{"formula": "YCu3Pt4O12", "sg": "Im-3", "xc": "r2SCAN", "bulk modulus [GPa]": 225}
{"formula": "Mg₂NiRuGe₂", "sg": "Ibam", "xc": "r2SCAN", "bulk modulus [GPa]": 101}
{"formula": "Y2CoSi2", "sg": "C2/m", "xc": "r2SCAN", "bulk modulus [GPa]": 99}
{"formula": "ZrCoNi", "sg": "Imma", "xc": "r2SCAN", "bulk modulus [GPa]": 165}